Simulation summary

* the aqueous cleavage of the Ga-O bond of Ga(OH)2(H2O)-OSn(OH)3 (a cluster model of an oxide of In, Ga, Zn or Sn, such as IGZO or ITO) by HCl, 3 further explicit waters, etchant at 1 mol/L, its parts already together, a path on which the metal first binds the new group: LC-ωPBE-D3(BJ)/SMD//B3LYP-D4 (remark: this method missed its lab check; the vibrations don't confirm a saddle; includes the metal's uptake of water; the metal may hold too few waters; forms with a further bridge, which can be much lower, were left out) Gibbs energy of the second transition state relative to the separated reactants (Ga-O breaks, 25 °C) -79.4 kJ/mol
* zinc-blende GaP in F-43m, Y on Ga's site, neutral, 1e20 defects/cm³: PBEsol (partly with r2SCAN force constants) + T-matrix and Boltzmann transport (remark: the same calculation in r2SCAN missed its lab check; from a small supercell, whose images affect the defect strongly) lattice thermal conductivity at 200 K 42.5 W/(m K), lattice thermal conductivity at 400 K 24.0 W/(m K), lattice thermal conductivity at 600 K 17.2 W/(m K)
* amorphous In-Ga-Zn oxide (In:Ga:Zn = 2:1:3), O atom (bonded to 1 In, 1 Ga and 1 Zn; 3.01 Å from the defect) at an O vacancy holding two H (charge 0; as two H on metals; the missing O was bonded to 1 In and 2 Zn; nearest metals Zn at 2.2 Å, In at 2.2 Å, Zn at 2.4 Å, In at 2.9 Å and Zn at 3.2 Å): r2SCAN (remark: not checked against measurements; a learned potential made the glass; with the core hole its sign may differ) initial-state O 1s binding-energy shift (relative to its element's mean in the defect-free film) -0.18 eV, initial-state O 1s binding-energy shift (relative to the same atom without the defect) 0.05 eV
* gas-phase dissociative electron attachment e⁻ + ZnEt(vinyl) → ZnEt⁻ + C2H3: r2SCAN-D4//ωB97X-D3(BJ) (remark: not checked against measurements) thermochemical threshold energy at 0 K 2.48 eV
* an isolated pair of neutral B and N atoms, lowest electronic state found, relative to the separate atoms: scalar-relativistic MP2 (remark: not checked against measurements) interaction energy (0.05 Å apart) 7370.5 eV, interaction energy (0.07 Å apart) 4738.0 eV, interaction energy (0.1 Å apart) 2870.8 eV, interaction energy (0.125 Å apart) 2045.3 eV, interaction energy (0.2 Å apart) 896.3 eV, interaction energy (0.25 Å apart) 566.0 eV
* SiO$_{2}$ on polar GaN surfaces, O atom (bonded to 1 H at 1.03 Å, 1 Si at 1.65 Å and 1 Ga at 1.94 Å; bonded to the added H; 1.8 Å into the amorphous SiO2 from the interface at the N face (000-1) of GaN) at interstitial H (charge +1; 2.4 Å into the amorphous SiO2 from the interface at the N face (000-1) of GaN) in a stack: HSE06 (remark: one small model of the interface) intrinsic-atomic-orbital (IAO) charge of O (ground state) -0.76 e
* CH$_{2}$C(CH$_{2}$)N on Ni-terminated δ-Ni$_{2}$Si(100), axes b < a < c: rev-vdW-DF2 net Bader charge on the adsorbate -1.22 e, work function change on adsorption (one adsorbate per 1.05 nm²) -0.24 eV, highest harmonic wavenumber of the adsorbate 3106 cm-1
* α-AlF$_{3}$(01-12) with an added AlF$_{3}$ monomer, reaction Al* + 3 F* + HCl(g) → AlF2Cl(g) + HF(g) at the added Al atom (originally bonded to 5 F), surface unit cell of 1.92 nm²: ωB97M-V//r2SCAN+rVV10 (remark: r2SCAN+rVV10 missed its lab check on which materials etch) overall reaction energy per atom removed 3.53 eV
* an isolated pair of neutral Mg and Sc atoms, lowest electronic state found: scalar-relativistic r2SCAN highest occupied orbital energy (1.6 Å apart) -2.89 eV, highest occupied orbital energy (1.8 Å apart) -3.37 eV, highest occupied orbital energy (2 Å apart) -3.43 eV, highest occupied orbital energy (2.2 Å apart) -3.40 eV, highest occupied orbital energy (2.4 Å apart) -3.47 eV, highest occupied orbital energy (2.6 Å apart) -3.38 eV
* gaseous GeCl2I, name: dichloroiodogermyl radical: ωB97X-D3(BJ) Hirshfeld charge on the Ge atom 0.32 e, Hirshfeld charge on each Cl atom -0.14 e, Hirshfeld charge on the I atom -0.04 e, Hirshfeld spin population on the Ge atom 0.54, Hirshfeld spin population on each Cl atom 0.12, Hirshfeld spin population on the I atom 0.22
* the gas-phase dissociative electron attachment e⁻ + OtBu → tBu + O⁻, parent molecule: tert-butoxyl radical: CCSD(T)//ωB97X-D3(BJ) (remark: not checked against measurements) thermochemical threshold energy at 0 K 2.51 eV
* gaseous Al(CF3)⁺, doublet, cation of: (trifluoromethyl)aluminium: ωB97X-D3(BJ) zero-point energy 0.357 eV, lowest harmonic wavenumber 134 cm-1, highest harmonic wavenumber 1299 cm-1